tetragonal Ba₂CuZn₄Ga₃ [P4̄m2]
functional: r²SCAN
unscreened plasma energy of free electrons: 4.23 eV
least unscreened plasma energy over polarisations: 3.21 eV
lowest plasmon: 10.93 eV
plasmonic quality −ε1/ε2 at 633 nm: 0.29
sunlight absorbed by an opaque piece: 38 %
daylight through a 10 nm film: 27 %

monoclinic CsK₂OsBr₈ [P2/m]
functional: HSE
theoretical band gap: 0.0 eV